Simulation summary

According to rev-vdW-DF2, Rh(CH2CHCH) on Si-terminated RhSi(011) (MnP prototype, axes b < a < c) has a maximum C-C bond length within the adsorbate of 1.44 Å.

At the rev-vdW-DF2 level, NbCp(CO)4 adsorbed on Si-terminated NbSi2(10-12) (remark: some starts fell apart, so it may be short-lived) shows a maximum C-C bond length within the adsorbate of 1.43 Å and a longest intra-adsorbate C-O bond length of 1.26 Å.

At the rev-vdW-DF2 level, cyclo[CH(CH2CH3)CH2CH2CH2CH2] adsorbed on Si-terminated CoSi2(111) shows a maximum C-C bond length within the adsorbate of 1.55 Å.

According to rev-vdW-DF2, CH3CH2CH2CH3 adsorbed on Al-terminated RuAl(100) has a maximum C-C bond length within the adsorbate of 1.53 Å.

According to rev-vdW-DF2, cyclo[CH(SiH2)CHCHCHCH] adsorbed on Ni/Si-terminated NiSi(010) (axes b < a < c) has a maximum C-C bond length within the adsorbate of 1.55 Å.

According to rev-vdW-DF2, Al(N(CH3)2)2Cp adsorbed on Al/Rh-terminated RhAl(110) (remark: some starts fell apart, so it may be short-lived) has a maximum C-C bond length within the adsorbate of 1.53 Å and an internal Al-C bond length of the adsorbate of 2.08 Å.

According to rev-vdW-DF2, cyclic CH(CH2CH3)CH2CH2CH2CH2 adsorbed on the Ru(0001) surface has a maximum C-C bond length within the adsorbate of 1.54 Å and an internal C-H bond length of the adsorbate of 1.14 Å.

At the rev-vdW-DF2 level, Al(CH3CH(CH2)CH3)2Br on Al-terminated Al3Ta(110) (remark: some starts fell apart, so it may be short-lived) shows a maximum C-C bond length within the adsorbate of 1.55 Å.

According to rev-vdW-DF2, Mo(CH2CHCH2)Cp(CO)2 adsorbed on Mo(110) precovered with 1.7 (Cp) per nm² (1.75 nm² cell) (remark: an adsorbed state may be short-lived) has a maximum C-C bond length within the adsorbate of 1.50 Å and a longest intra-adsorbate C-O bond length of 1.36 Å.

According to rev-vdW-DF2, Ti(HN(CH3)2)(N(CH3)2)(NH2)Cp adsorbed on N/Ti-terminated TiN(100) has a maximum C-C bond length within the adsorbate of 1.45 Å.

According to rev-vdW-DF2, Al(hfac)(CH3) adsorbed on Rh(111) (hfac: hexafluoroacetylacetonate) has a maximum C-C bond length within the adsorbate of 1.53 Å and a longest intra-adsorbate C-F bond length of 1.36 Å.

At the rev-vdW-DF2 level, Ir(EtCp)(cod) adsorbed on Ir(111) precovered with 0.6 (EtCp) per nm² (1.61 nm² cell, cod: 1,5-cyclooctadiene) shows a maximum C-C bond length within the adsorbate of 1.54 Å and a longest intra-adsorbate Ir-C bond length of 2.30 Å.

At the rev-vdW-DF2 level, the adsorbate cyclo[CH(SiCl)CHCHCHCH] on a CoSi(100) slab with Co and Si both in the terminating layer shows a maximum C-C bond length within the adsorbate of 1.52 Å.

At the rev-vdW-DF2 level, Ni(iPr-dad)2 adsorbed on Al/Ni-terminated NiAl(110) (iPr-dad: 1,4-diisopropyl-1,4-diazabutadiene) shows a maximum C-C bond length within the adsorbate of 1.53 Å, a longest intra-adsorbate Ni-N bond length of 1.92 Å and a longest intra-adsorbate C-N bond length of 1.48 Å.

At the rev-vdW-DF2 level, Ni(cyclo[CCHCHCHCH])(NO) adsorbed on Si-terminated NiSi2(111) shows a maximum C-C bond length within the adsorbate of 1.45 Å, an internal Ni-N bond length of the adsorbate of 1.91 Å and an internal N-O bond length of the adsorbate of 1.43 Å.

At the rev-vdW-DF2 level, Ru(CH3C(O)CC(CH3)O)(acac)(CO)2 adsorbed on Ru/Si-terminated CsCl-type RuSi(110) (acac: acetylacetonate) shows a maximum C-C bond length within the adsorbate of 1.51 Å, a longest intra-adsorbate C-O bond length of 1.32 Å, a longest intra-adsorbate Ru-O bond length of 2.24 Å and a longest intra-adsorbate Ru-C bond length of 2.03 Å.

According to rev-vdW-DF2, Ti(N(CH3)2)Cp adsorbed on Al-terminated Al3Ti(110) has a maximum C-C bond length within the adsorbate of 1.43 Å.

At the rev-vdW-DF2 level, Cu(hfac)2 adsorbed on Al-terminated θ-CuAl2(001) precovered with 2.7 CH3 per nm² (1.83 nm² cell, hfac: hexafluoroacetylacetonate) (remark: the surface itself rearranges; it may split as it lands) shows a maximum C-C bond length within the adsorbate of 1.53 Å and a longest intra-adsorbate C-F bond length of 1.38 Å.

At the rev-vdW-DF2 level, Sc(acac)2 adsorbed on Al/Sc-terminated Al3Sc(111) (acac: acetylacetonate) shows a maximum C-C bond length within the adsorbate of 1.53 Å, a longest intra-adsorbate Sc-O bond length of 2.27 Å and a longest intra-adsorbate C-O bond length of 1.48 Å.